DFT-PBEsol predicts that the Ti2HfN3(10-10) surface [P-3m1] (7.9 Å film) has a surface energy of 2.9 J/m².

RPBE gives the (010) surface of NbVO5 [Cm] (7.5 Å film) an ionisation energy of 6.8 eV.

DFT-PBE gives a neutral sulfur-on-selenium antisite defect (SSe) in Mg2SSe [P-4m2] (32-atom cell, from the pure elements) an E_f of -0.3 eV.

revTPSS predicts that the zinc blende SiGe(110) surface (7.9 Å film, hydrogen-capped) has an ionisation energy of 4.7 eV.

DFT-HSE06 gives the (010) surface of Sc2TiSiO7 [Cm] (13.0 Å film) an ionisation energy of 7.3 eV.

DFT-PBEsol predicts that a neutral vacant silicon site (VSi) in SiC [I4/mmm] (under +2% of biaxial strain in the (001) plane, 32-atom cell, Si-rich) has an E_f of 2.5 eV.

HSE06@PBE gives the (110) surface of zinc-blende GaN [F-43m] (6.4 Å film) a computed band-gap energy of 2.8 eV. When bulk GaN (zincblende, F-43m) is measured, the band gap is 3.23 eV (direct, modulated photoreflectance).

DFT (LDA) predicts that PtSnSe4 [P2/m] (remark: doubtful: it includes the strain energy of another functional's geometry) has an E_form of -0.4 eV atom⁻¹.

DFT (LDA) predicts that a tin substitutional on arsenic (SnAs) in GaInAsSb [R3m] (under +1.5% of biaxial strain in the (0001) plane (on the ordered crystal's own axes), 1 in 7) has a DOS near E_F (about ±0.4 eV) of 0.160 states/eV per atom.

rSCAN predicts that gamma-SnF2 [P41212] has a computed largest gap near E_F of 3.552 eV and a computed energy gap between occupied and unoccupied states of 3.552 eV.

DFT-r2SCAN predicts that a scandium substitutional on hafnium (ScHf) (next to 1 S and 5 Se) in a sheet of ZrHf2S2Se4 (1 in 6) has a workfunction of 6.5 eV.

MACE-MPA-0 (machine-learned potential) gives ZnMg3Hg2Se6 [P1] a G_H of 16.83 GPa, an E_VRH of 44.82 GPa, a highest zone-center phonon frequency of the computed cell of 263.1 1/cm and an E_mix (ref. HgZn2Se3 and HgMg2Se3, both Imm2) of 4.234 meV atom⁻¹.